DFT results

When the Pd-Ga compound PdGa2 (space group I4/mcm) is calculated with r2SCAN meta-GGA, the density is 8.322 g/cm³, the mean distance to the nearest neighbour is 2.636 Å, the lattice constant a is 5.958 Å, the lattice constant c is 5.528 Å and the mean distance from the Ga site to its 15 nearest neighbours is 3.041 Å.
We ran r2SCAN meta-GGA on the lanthanum zirconium tantalum oxide LaZrTaO6 (space group P-31c) (at the lattice parameters of LaTiTaO6) (remark: without LO-TO splitting) and found that its highest zone-center phonon is 785 cm⁻¹.
We ran DFT (PBEsol) on HgZn3S3Te (space group R3m) and found that its formation energy is -0.52 eV per atom.
When HfPdTe4 (space group P-3m1) is calculated with DFT-LDA, the theoretical band gap is 0.00 eV.
We ran MACE-MPA-0 (machine-learned potential) on the Zn-Al compound Zn3Al (space group P-6m2) (remark: doubtful: the cell is unstable against strain in DFT) and found that its elastic constant C44 is 7.61 GPa, its Poisson's ratio (Hill average) is 0.406, its longitudinal speed of sound in a polycrystal is 3.805 km/s, its transverse speed of sound in a polycrystal is 1.516 km/s and its elastic Debye temperature is 204.2 K.
When Sr3In2O6 (space group I4/mmm) is calculated with WC (remark: doubtful: it includes the strain energy of another functional's geometry), the formation energy is -2.34 eV per atom.
When BeHgZnTe3 (space group Imm2) is calculated with GAM (remark: without LO-TO splitting), the highest zone-center phonon is 415 cm⁻¹.
When the Ta-In compound Ta7In (space group Fm-3m) is calculated with MS2 (remark: doubtful: it includes the strain energy of another functional's geometry), the formation energy is 0.19 eV per atom.
We ran PET-OMAD-S (machine-learned potential) on YWN3 (space group P21/m) and found that its volume is 15.4 Å³ per atom.
We ran r2SCAN+D3(BJ) on Sc5Rh (space group C2/m) and found that its theoretical band gap is 0.00 eV.
We ran MACE-MPA-0 (machine-learned potential) on Z-phase TaCrN (+1% (100) biaxial strain) and found that its lowest optical phonon at the zone centre (negative if imaginary) is 73.54 cm⁻¹.
We ran PET-OMat-S+D3(BJ) (machine-learned potential) on In2Te2BrI (space group Cm) and found that its shear modulus (Hill average) is 7.07 GPa, its Young's modulus (Hill average) is 17.90 GPa and its Poisson's ratio (Hill average) is 0.266.